Simulation summary

Rh3Si (space group P4/mmm, tetragonal) was studied in HSE06 (remark: doubtful), where its minimum optical phonon frequency ω_min at the Γ point (imaginary modes negative) equals 115.0 1/cm. Within PBEsol, RbAgTe (space group P-6m2, hexagonal) is found to have a minimum optical phonon frequency ω_min at the Γ point (imaginary modes negative) of 63.26 1/cm, an orientation-averaged phonon thermal conductivity at room temperature of 1.501 W/m·K, a lattice thermal conductivity perpendicular to the c axis at room temperature of 1.881 W/m·K, a κ_L along the c axis at room temperature of 0.743 W/m·K and an isotopically pure lattice thermal conductivity κ_pure at room temperature, averaged over x, y and z of 1.514 W/m·K. ZnAlBSe4 (space group I-4, tetragonal) was studied in r²SCAN, where its minimum optical phonon frequency ω_min at the Γ point (imaginary modes negative) equals 86.57 1/cm, its average ε_∞ equals 6.101, its directionally averaged long-wavelength refractive index equals 2.470 and its n_e − n_o equals 0.018. Within PBEsol, In2Ga4AsP3Sb2 (space group C2) is found to have a minimum optical phonon frequency ω_min at the Γ point (imaginary modes negative) of 42.55 1/cm.